Simulation summary

PBE gives PtNi3GeSi3 (Pm) a volume of 13.4 Å^3/atom.